Computed values

F at the Σ27 (115)[1-10] symmetric tilt grain boundary in fcc Cu, substituting for Cu, 3.01 solute atoms per nm²; PBEsol + Landauer transport (remark: the same calculation in r2SCAN missed its lab check on pure metals' clean boundaries; may depend on the cell's size; the solute changed the boundary's structure; may not be converged; the boundary changed form in its last relaxation); change in specific resistance relative to the clean grain boundary: 0.208 fΩ m²; areal resistance: 0.330 fΩ m²; average reflection probability R: 27.2 %; area-normalized Landauer conductance: 0.8244 ×10¹⁵ S/m²
tin at the (21-31) twin interface in hexagonal close-packed ruthenium, substituting for Ru, 3.21 solute atoms per nm²; PBEsol + Landauer transport (remark: the same calculation in r2SCAN missed its lab check on pure metals' clean boundaries; may not be converged); change in specific resistance relative to the clean grain boundary: 0.121 fΩ m²; areal resistance: 0.888 fΩ m²; average reflection probability R: 57.2 %; area-normalized Landauer conductance: 0.6441 ×10¹⁵ S/m²
Ru at the Σ11 (332)[1-10] symmetric tilt grain boundary in bcc Mo, substituting for Mo, 1.07 solute atoms per nm²; r²SCAN + Landauer transport (remark: this method missed its lab check on pure metals' clean boundaries; may not be converged); change in specific resistance relative to the clean grain boundary: -0.039 fΩ m²; areal resistance: 0.876 fΩ m²; average reflection probability R: 51.3 %; area-normalized Landauer conductance: 0.5859 ×10¹⁵ S/m²
C at the Σ5 symmetric tilt GB in bcc W with boundary plane (210) and tilt axis [001], interstitial, 1.11 solute atoms per nm²; PBEsol + Landauer transport (remark: the same calculation in r2SCAN missed its lab check on pure metals' clean boundaries; may not be converged); change in specific resistance relative to the clean grain boundary: 0.1 fΩ m²; areal resistance: 1.43 fΩ m²; average reflection probability R: 57.2 %; area-normalized Landauer conductance: 0.3998 ×10¹⁵ S/m²
carbon-containing Σ = 3 (112)[1-10] symmetrical tilt boundary in face-centred cubic Ir, interstitial, 1.38 solute atoms per nm²; r²SCAN + Landauer transport (remark: this method missed its lab check on pure metals' clean boundaries; may not be converged); change in specific resistance relative to the clean grain boundary: -0.022 fΩ m²; areal resistance: 0.552 fΩ m²; average reflection probability R: 52.4 %; area-normalized Landauer conductance: 0.9487 ×10¹⁵ S/m²
Mo impurity in the coherent twin boundary (Σ3 [1-10](111) symmetric tilt) of FCC Rh, substituting for Rh, 3.2 solute atoms per nm²; PBEsol + Landauer transport (remark: the same calculation in r2SCAN missed its lab check on pure metals' clean boundaries; may not be converged); change in specific resistance relative to the clean grain boundary: 0.132 fΩ m²; areal resistance: 0.210 fΩ m²; average reflection probability R: 31.6 %; area-normalized Landauer conductance: 1.504 ×10¹⁵ S/m²